Computed values

crystal & symmetry & system & expt. & functional & result \\
\hline
Fe2TlSnO6 & R3 & - & - & r2SCAN meta-GGA & lattice constant a 5.361 angstrom; c 14.19 angstrom \\
Al2 In2 P1 Sb3 & #1 & tin replacing antimony (site 2 of 3), 1 in 12 & - & r2SCAN meta-GGA & lattice constant a 4.346 angstrom; unit-cell parameter b 7.580 angstrom; c 7.638 angstrom; mean dopant-site bond length (CN = 4) 2.704 angstrom; per-atom volume change ΔV/V_0 0.002 % \\
Br2 Cl4 Cs2 V1 & #139 & - & - & r2SCAN meta-GGA & lattice constant a 7.460 angstrom; c 10.27 angstrom \\
Cl1 H2 La1 & #12 & - & - & HSE06+D3 & lattice constant a 6.902 angstrom; unit-cell parameter b 3.986 angstrom; c 10.37 angstrom; density ρ 4.214 g cm⁻³; mean distance to the closest neighbouring atom 2.473 angstrom; average distance from Cl to its 7 nearest neighbors 2.977 angstrom \\
Hf2 Ir1 Mn1 & #123 & cobalt replacing iridium, 1 in 8 & - & r2SCAN meta-GGA & lattice constant a 3.194 angstrom; c 6.394 angstrom; mean dopant-site bond length (CN = 8) 2.788 angstrom; per-atom volume change ΔV/V_0 -0.433 % \\
chalcopyrite cadmium silicon diarsenide & - & bismuth replacing cadmium, 12.5% Bi & - & r2SCAN meta-GGA & lattice constant a 6.029 angstrom; c 10.77 angstrom; mean dopant-site bond length (CN = 4) 2.834 angstrom; per-atom volume change ΔV/V_0 2.090 % \\
La1 P1 S1 Y1 & #160 & tellurium replacing sulfur, 1 in 7 & - & r2SCAN meta-GGA & lattice constant a 4.114 angstrom; c 20.39 angstrom; mean dopant-site bond length (CN = 6) 3.083 angstrom; per-atom volume change ΔV/V_0 2.419 % \\
pyrite-type platinum dinitride & - & cadmium replacing platinum, 1 in 16 & - & r2SCAN meta-GGA & lattice constant a 4.846 angstrom; mean dopant-site bond length (CN = 6) 2.207 angstrom; per-atom volume change ΔV/V_0 1.611 % \\
Au1 Cs2 H5 & #107 & barium replacing cesium, 1 in 8 & - & r2SCAN meta-GGA & lattice constant a 6.148 angstrom; c 9.240 angstrom; mean dopant-site bond length (CN = 10) 2.935 angstrom; per-atom volume change ΔV/V_0 -5.654 % \\
Ge6 Ir7 Y4 & #229 & - & a = 8.324 Å (U4Re7Si6 type) & r2SCAN meta-GGA & lattice constant a 8.360 angstrom \\
calcium zinc oxysulfide (CaZnOS) & #186 & - & a = 3.755 Å (hexagonal), density = 3.66 g/cm³ (hexagonal, calculated from lattice parameters) & HSE06 hybrid DFT & lattice constant a 3.755 angstrom; c 11.43 angstrom; density ρ 3.652 g cm⁻³; mean distance to the closest neighbouring atom 2.113 angstrom; shortest interatomic contact 1.902 angstrom \\
As2 Ni7 Ta1 & #139 & - & - & r2SCAN meta-GGA & lattice constant a 3.668 angstrom; c 19.02 angstrom \\